DFT results

* wet-etch reaction in which aqueous HF2⁻ breaks the Ge-Ge bond of germanium modeled as a GeHF2-GeH3 cluster, with 3 extra explicit water molecules and 1 M etchant, via an associative route: ωB97M-V/SMD//B3LYP-D4 (remark: this method missed its lab check; no saddle was found, so a constrained structure stands in for it) first transition-state free energy with respect to infinitely separated reactants (germanium–fluorine bond formation and hydrogen transfer, 25 °C) 26.9 kJ/mol
* adsorbate layer of SiH on Mo5Si3(110) with Si termination, simulation cell of 1.01 nm² in the surface plane: optB88-vdW//rev-vdW-DF2 (remark: not checked against measurements; at best metastable in rev-vdW-DF2; lies above a mixture of thinner and denser layers in rev-vdW-DF2) E_form per adsorbate (mean, 14.9 nm⁻², reference states SiH4(g), H2(g)) 0.21 eV
* As dangling bond (backed by one As, one Ga and one In) with added F near the interface of Al2O3 on As-terminated In0.5Ga0.5As(001), d = 0.9 Å into In0.5Ga0.5As, interface 1: upper As-term. In0.5Ga0.5As(001)/Al2O3: DFT (r2SCAN) (remark: one site in one model; one charge is only metastable; a lower structure may be missing; the passivant doesn't stay bonded at the defect; the defect moves or rebonds away from this site; the same calculation in HSE06 missed its lab check) E_t − E_v (0/-1), In0.5Ga0.5As -0.35 eV
* HfO2 on Ga-terminated GaAs(001), O atom (bonded to 1 Ga at 1.77 Å and 1 Hf at 1.93 Å with an angle of 137°; 1.0 Å into the amorphous HfO2 from the interface) in a stack: hybrid DFT (HSE06) (remark: one small model of the interface) IAO partial charge on O in the ground state -0.77 e
* clean Si(001)-2x1 with its in-plane lattice constant changed by −3.0%, reaction N (adatom) + Si (top layer) → N (top layer) + Si (adatom) (an adatom's exchange into the top layer), 2.22 nm² slab cell: HSE06-D3(BJ)//r2SCAN+rVV10 (remark: not checked against measurements) activation energy 1.05 eV, backward reaction barrier 0.93 eV
* tetragonal germanium dioxide: r2SCAN + 3- and 4-phonon and isotope scattering (remark: not checked against measurements) average scattering rate τ⁻¹ of 1.5 THz phonons at 300 K 12 ns⁻¹, average scattering rate τ⁻¹ of 2 THz phonons at 300 K 23 ns⁻¹, average scattering rate τ⁻¹ of 3 THz phonons at 300 K 47 ns⁻¹, average scattering rate τ⁻¹ of 4 THz phonons at 300 K 78 ns⁻¹, average scattering rate τ⁻¹ of 6 THz phonons at 300 K 200 ns⁻¹, average scattering rate τ⁻¹ of 8 THz phonons at 300 K 260 ns⁻¹
* Ce-alloyed polar Pca2₁ ZrO2 with Ce on 6.25% of cation sites, biaxially strained (-2%) (001) film, one Zr30Ce2O64 special quasi-random supercell, monodomain state, direction 1 the long axis and direction 3 the polar axis, with P measured from fluorite: DFT-PBEsol (remark: not checked against measurements) piezoelectric stress coefficient e33 -1.01 C/m2, piezoelectric stress coefficient e31 -0.71 C/m2, piezoelectric stress coefficient e32 -1.87 C/m2, piezoelectric stress coefficient e15 -0.01 C/m2, piezoelectric stress coefficient e24 0.91 C/m2
* C on Se's site in free-standing monolayer GaSe: hybrid DFT (HSE06) (remark: a lower bound, as the guest's own compounds aren't counted; not checked against measurements) formation energy of the neutral defect under Ga-rich conditions, with C from graphite 3.02 eV, formation energy of the neutral defect under Se-rich conditions, with C from graphite 4.44 eV
* gas-phase electron-impact dissociative ionization YOF + e⁻ → F⁺ + YO + 2e⁻: B2GP-PLYP-D3(BJ)//ωB97X-D3(BJ) (remark: not checked against measurements) thermochemical reaction threshold ΔE(0 K) 23.22 eV
* H-passivated Ge(100)-2×1 with each dimer atom bonded to one H, reaction Ge-H* + BuSH → Ge-SBu* + H2 (BuSH = butanethiol), lateral cell area: 1.28 nm²: rev-vdW-DF2//r2SCAN+rVV10 (remark: r2SCAN+rVV10 missed its lab check on barriers) activation barrier relative to the adsorbed state 1.50 eV, energy of the transition state with respect to the separated reactants 1.14 eV
* amorphous In2O3, O atom (bonded to 4 In; 3.08 Å from the defect) at an O vacancy holding two H (charge +2; as one H on metal and a hydroxyl; the missing O was bonded to 4 In; nearest metals In at 2.0 Å, In at 2.1 Å, In at 2.7 Å, In at 2.8 Å and In at 3.8 Å): DFT (r2SCAN) (remark: such values missed their lab check; a learned potential made the glass; the sign means little, as η is near 1) C_Q(¹⁷O) 2.93 MHz, electric field gradient asymmetry parameter 0.98
* In at the Σ5 (210)[001] symmetric tilt grain boundary in fcc Cu, one solute atom per 0.86 nm²: RPBE (remark: the same calculation in r2SCAN missed its lab check) impurity segregation energy from substitutional solution in bulk copper, energetically most favourable site (negative if bound) -0.72 eV
* low-density a-InGaZnO4 (ρ = 5.53 g/cm³), metal with a share of the trapped electrons at interstitial H (charge -1; with two electrons trapped on metals): DFT (r2SCAN) (remark: such values missed their lab check; a learned potential made the glass; some sites may ionize in a larger cell; most sites include a lasting rearrangement of the glass; most sites are probably less stable than at charge +1) average absolute value of e²qQ/h (C_Q) for ⁷¹Ga at 7 such sites occupied by gallium 29.9 MHz, min abs(C_Q) of ⁷¹Ga for 7 sites with Ga as that atom 14.7 MHz, absolute ⁷¹Ga C_Q (highest of 7 sites where that metal is Ga) 58.6 MHz, 1σ spread in the absolute ⁷¹Ga quadrupole coupling constant C_Q across 7 sites where the atom is Ga 15.8 MHz
* copper dialuminide (I4/mcm, no. 140), Mo substitutional on Al (Mo_Al), modelled in a 96-site supercell of the θ phase: DFT (r2SCAN) (remark: not checked against measurements) site preference energy (by which it's more stable than Mo on Cu's site, in the Al-rich limit) 0.22 eV
* the reaction Al(C2H5)2(CH3O)* → Al(C2H5)2* + CH3O* on Al-terminated Al3Ta(110): harmonic transition-state theory on RPBE//rev-vdW-DF2 log10(k_f/s⁻¹) at 200 °C 8.2, log10(k_f/s⁻¹) at 300 °C 9.0, log10(k_f/s⁻¹) at 400 °C 9.5, log10 of the reverse rate coefficient in s⁻¹ per surface site at 300 °C, for unit coverages of the reacting species 10.9, common logarithm of the reaction probability per molecule striking the surface from the gas at 300 °C -3.3
* amorphous indium gallium oxide (In:Ga = 2:1 in atomic ratio) with interstitial chlorine, at a site where it rests at charge -1 as a chloride ion, with Cl bonded to In at 2.47 Å, Ga at 2.70 Å, In at 2.83 Å, Fermi level at the conduction band minimum, against ½Cl2: HISS (remark: a learned potential made the glass; not checked against measurements; one site in one model; includes a lasting rearrangement of the glass) defect formation energy E^f[X^q] for q = -1 -1.16 eV